DFT results

- Cd5ZnSSe5 (Pm): Stillinger-Weber (force field) cell volume per atom 26.3 Å^3/atom
- tetragonal In$_3$P$_2$As (I$\bar{4}$m2, No. 119), biaxial ε$_∥$ = +1.6%, (100) plane: GGA-PBEsol strain energy per atom 5.014 meV/atom, avg. in-plane stress (+ = tension) 1.858 GPa